DFT results

rev-vdW-DF2//r2SCAN+rVV10 run on amorphous SiO₂ with 4.1 OH per 100 Å² of surface, reaction O-H* + Hf(NEtMe)4 → O-Hf(NEtMe)3* + HNEtMe (Hf(NEtMe)4 = tetrakis(ethylmethylamido)hafnium) at a full inhibitor layer of butylphosphonic acid (bound by BuPO3H2 + OH* → PC4H10O3* + H2O; 3.4 per nm²), lateral cell area: 1.45 nm² (remark: not checked against measurements; from a constrained structure, not a true saddle; one patch of a glass that a learned potential made; the slab has a lower form) finished: apparent activation energy relative to the separated reactants = 4.95 eV, energy barrier with respect to the adsorbed state = 5.85 eV
HSE06 hybrid DFT run on Si₄O₅N₂/Si(001) interface with a nearby oxygen vacancy, 1.3 Å from interface 2 in a-Si₄O₅N₂, coordinated by 2 Si (remark: one site in one model) finished: net spin magnetic moment in charge state 0 = 0.00 Bohr magnetons, R_min(Si-Si) across the vacancy (charge 0) = 2.37 Å
r2SCAN + T-matrix run on zinc-blende AlP in F4̄3m, no. 216, Na substitutional on Al, defect charge of -2 (remark: not checked against measurements; the defect's scattering is probably a little low; a weak resonance can come from the cell's size) finished: resonance frequency for phonon scattering = 2.6 THz
HSE06 on r2SCAN+rVV10 geometries run on antipolar orthorhombic (Pbca) Hf0.5Zr0.5O2, clamped to the polar phase's (001) plane at 0% biaxial strain, in its own lowest orientation, one quasi-random Hf16Zr16O64 cell (remark: not checked against measurements) finished: calculated E_g = 5.7 eV
r2SCAN meta-GGA run on sinoite (Si₂N₂O), O vacancy defect, minimum-energy configuration at every charge state (remark: not checked against measurements) finished: trace of the relaxation volume tensor for q = +2, E_F at the VBM = 2.6 Å3, relaxation volume in charge state +2 with the Fermi level at the conduction band minimum = 23.9 Å3, strain derivative of the defect formation energy, dE_f/dε, for biaxial tension in the (001) plane, q = +2, E_F at the VBM = -14 meV/%, strain sensitivity of the charged-state formation energy at the VBM, q = +2, uniaxial tensile stress along [100], signed per unit tensile strain = 66 meV/%
rev-vdW-DF2 run on cyclo[C(CH3)(SiI2)CHCHCHCH] adsorbed on Sc/Si-terminated ScSi(010) (axes c < a < b) (remark: this method missed its lab check; a pose with a barely broken bond is lower; some starts fell apart, so it may be short-lived) finished: formation energy relative to CH₄(g), SiH₄(g), HI(g) and H₂(g) = 3.00 eV
RPBE//rev-vdW-DF2 run on MoOCl/MoSi₂(101̄1) (hexagonal phase, Si termination) (remark: the same calculation in rev-vdW-DF2 missed its lab check on binding energies) finished: harmonic-oscillator adsorption free energy at 10 Pa, 200 °C = -2.37 eV, harmonic-oscillator adsorption free energy at 10 Pa, 300 °C = -2.07 eV, harmonic-oscillator adsorption free energy at 10 Pa, 400 °C = -1.76 eV
DFT (PBEsol) run on pseudomorphic Ir on Al(111) (remark: the same calculation in r2SCAN+rVV10 missed its lab check on wetting) finished: energy cost per film atom of growing monolayer 1 from strain-free bulk metal (negative when wetting is favoured) = -0.20 eV, energy cost per atom of growing monolayer 2 from strain-free bulk metal = 0.72 eV, energy cost per atom of growing monolayer 3 from strain-free bulk metal = 0.04 eV, γ(1 ML/substrate) − γ(bare substrate), with μ_metal = E_bulk = -0.47 J/m2, cohesive energy per atom of the first monolayer on the substrate, including film–substrate bonding, vs. free atoms (positive = bound) = 8.58 eV, energy per film atom to move the first monolayer from on top of the substrate to just below its top layer = -0.92 eV
optB86b-vdW on r2SCAN geometries run on Ta₄N₅ in I4/m, no. 87, Co dissolved, chemical-potential range limited by precipitation of the pure elements or by vacancies forming spontaneously, without other compounds as competing phases (remark: not checked against measurements; this route is in doubt) finished: equilibrium activation energy for diffusion by the interstitial mechanism, relative to its most stable site (Ta-rich limit) = 5.46 eV, equilibrium activation energy for diffusion by the interstitial mechanism, relative to its most stable site (N-rich limit) = 5.74 eV
HSE06 hybrid DFT run on monoclinic HfO₂, complex formed by an O vacancy defect and a F substitutional on O, charge -2, spin 1/2, on the O site with 4 Hf at a mean 2.20 Å and the O site with 3 Hf at a mean 2.08 Å, about C1 symmetry, nucleus: Hf with 6 O at 2.06 to 2.32 Å, with the most spin (remark: hardly checked against measurements for such a metal; the orbital term is left out, and may be large; the isotropic part lacks core polarization) finished: smallest-magnitude principal value of the ¹⁷⁷Hf hyperfine tensor = -1.05 MHz, ¹⁷⁷Hf A-tensor eigenvalue of intermediate magnitude = -9.62 MHz, hafnium-177 hyperfine interaction tensor eigenvalue farthest from zero = 14.6 MHz
CCSD(T)//ωB97X-D3(BJ) run on gas-phase dissociative ionization e⁻ + AlMe(NMe2) → AlMe⁺ + NMe2 + 2 e⁻ (remark: not checked against measurements) finished: minimum energy thermochemically required for the reaction at 0 K = 10.25 eV
LAK on r2SCAN geometries run on a-In–Ga–Zn–O with cation ratio In:Ga:Zn = 2:1:1, O atom (bonded to 1 In and 3 Zn; 3.16 Å from the defect) at an O vacancy (charge +2; the missing O was bonded to 3 In and 1 Zn; nearest metals In at 2.4 Å, Zn at 2.5 Å, In at 2.6 Å, In at 2.6 Å and In at 3.4 Å) (remark: such values missed their lab check; a learned potential made the glass) finished: ¹⁷O quadrupolar coupling constant C_Q = -3.66 MHz
r2SCAN meta-GGA run on zinc-blende SiGe, native Si interstitial, an ordered alloy, charge 0, C1 symmetry, local vibrational mode: the 4th highest of 4, mostly of atoms other than the defect's Si, in a phonon gap (remark: its lab check passed, but had no case like this) finished: ²⁸Si→³⁰Si isotope shift of the harmonic frequency for the defect's Si atom = -0.2 cm^-1
r2SCAN meta-GGA run on a-In–Ga–Zn–O with cation ratio In:Ga:Zn = 1:1:2, In atom (with a share of the trapped electrons; neighbours O at 2.16, 2.18, 2.19 and 2.38 Å; nearest metal In at 2.86 Å; 2.07 Å from the defect) at an O vacancy holding one H (charge -1; as H on metal; the missing O was bonded to 1 In, 1 Ga and 2 Zn; nearest metals In at 1.7 Å, In at 2.1 Å, Zn at 2.2 Å, Ga at 2.7 Å and Zn at 3.2 Å) (remark: not checked against measurements; a learned potential made the glass; metals trap two of the electrons, and in HSE06 such forms are almost never as stable as charge +1; includes a lasting rearrangement of the glass; without the cell's charged background, about 0.2 eV higher per unit of positive charge; with the core hole its sign may differ) finished: initial-state indium 1s core-electron binding energy minus its mean value in the film without defects = 0.17 eV, initial-state indium 1s core-electron binding energy minus that of the same atom without the defect = 0.25 eV
RPBE + transition-state theory with r2SCAN vibrations run on Cu3Al in Pmmn, stoichiometric crystal, with the a axis shorter than b (remark: the same calculation in r2SCAN missed its lab check on diffusion in compounds; leaves out a mechanism that could be faster; a lower path may exist) finished: E_a of the net-transport (non-tracer) diffusivity of Al along b at 300 °C = 1.83 eV, log₁₀ of the b-axis Al diffusivity for net mass transport (not the tracer diffusivity) in cm²/s at 100 °C = -26.2, log₁₀ of the b-axis Al diffusivity for net mass transport (not the tracer diffusivity) in cm²/s at 300 °C = -17.6, log₁₀ of the b-axis Al diffusivity for net mass transport (not the tracer diffusivity) in cm²/s at 400 °C = -15.2
ωB97M-V//ωB97X-D3(BJ) run on gaseous RhHCl, name: chlorohydridorhodium finished: Rh(4d) character of the hole left by vertical ionisation = 60 %, Cl(3p) character of the hole left by vertical ionisation = 39 %, rms radius of the hole orbital for vertical ionization = 1.5 Å
HSE06 hybrid DFT run on Si, complex formed by H in an interstitial position and a substitutional Sb atom, minimum-energy configuration at every charge state (remark: the pair may not be bound) finished: trace of the relaxation volume tensor for q = +2, E_F at the VBM = 20.9 Å3, relaxation volume in charge state +2 with the Fermi level at the conduction band minimum = 15.3 Å3, lowest (most negative or least positive) strain derivative of the formation energy among defect orientations, (001) biaxial tension, charge state +2, Fermi level at the valence band maximum = -163 meV/%, max. slope of formation energy vs. (001) biaxial tensile strain across orientational variants of the defect, q = +2, E_F = VBM = -158 meV/%, strain derivative of the defect formation energy for uniaxial stress along [110] (tensile strain positive), charge state +2, E_F at the VBM, minimum over defect orientations = -92 meV/%, max ∂E_form/∂ε for [110] uniaxial stress, tension positive, maximum taken over orientations, charge state q = +2, ε_F = VBM = -61 meV/%
scalar-relativistic PBE0 run on neutral Co atom interacting with a neutral Pb atom in vacuum, lowest-energy state found, separate α and β spatial orbitals (remark: unlike r2SCAN's) finished: N_α − N_β at R = 1.6 Å = 3
ωB97M-V//ωB97X-D3(BJ) run on gas-phase dissociation HfBr(NMe2)⁺ → Hf(NMe2)⁺ + Br (remark: not checked against measurements) finished: ΔE of dissociation at 0 K = 3.73 eV
LAK on r2SCAN geometries run on a-In-Ga-O (cation ratio In:Ga = 2:1), In atom (bonded to 6 O; 3.95 Å from the defect) at interstitial H (charge -1; as H on metal; nearest metals In at 1.9 Å, In at 1.9 Å, In at 2.8 Å, In at 3.0 Å and In at 3.3 Å) (remark: such values missed their lab check, which had only other elements; a learned potential made the glass; usually not the lowest form at this charge; includes a lasting rearrangement of the glass) finished: ¹¹⁵In C_Q = 205 MHz
PBEsol ΔSCF on r2SCAN geometries run on wurtzite AlN in P63mc, Ga on Al's site next to O on N's site, charge -1, atom: O with 3 Al at 1.76 to 1.83 Å, part of the defect (remark: such values missed their lab check) finished: O 1s core-level binding energy shift relative to substitutional O on the N site in charge state +1 = -3.08 eV
harmonic transition-state theory on optB88-vdW//rev-vdW-DF2 run on loss of one H from SiH₃OC(CH₃)(CHC(CH₃)(O))* to form SiH₂OC(CH₃)(CHC(CH₃)(O))* and H* on copper (111) (remark: the same calculation in rev-vdW-DF2 missed its lab check on barriers; a lower, chelated state may have been missed; it probably has a faster way to split) finished: base-10 logarithm of the forward reaction rate constant in s⁻¹ at 200 °C = 12.1, base-10 logarithm of the forward reaction rate constant in s⁻¹ at 300 °C = 12.1, base-10 logarithm of the forward reaction rate constant in s⁻¹ at 400 °C = 12.2
scalar-relativistic r2SCAN run on neutral Ne atom interacting with a neutral Fe atom in vacuum, lowest state found, repulsive part of V(R), classical collision of moving Fe with stationary Ne, lab-frame projectile energy (remark: not checked against measurements) finished: nuclear stopping cross section at 377 eV = 372 eV Å², nuclear stopping cross section at 1130 eV = 611 eV Å², nuclear stopping cross section at 3767 eV = 970 eV Å², nuclear stopping cross section at 11302 eV = 1330 eV Å²
HSE06 hybrid DFT run on V_O near the a-Al₂O₃/bixbyite-In₂O₃(001) interface, 0.1 Å from interface 1 on the amorphous Al₂O₃ side (remark: one site in one model; shallow levels aren't counted; a nearby site is lower; a lower state of another sort isn't counted; a lower structure may be missing) finished: stable defect charge q over the entire band gap of bixbyite-type In₂O₃ = 2 e